First-principles data

## Ag2ZnIn2S5 (space group Cm)
r2SCAN+rVV10 results
bulk elastic modulus: 65 GPa

## Ta3Al (space group Cmcm)
DFT-r2SCAN results
bulk elastic modulus: 189 GPa

## L10 FeNi
DFT-r2SCAN results
bulk elastic modulus: 196 GPa

## Ti2Zn3Al3 (space group Pmmm)
DFT-r2SCAN results
bulk elastic modulus: 116 GPa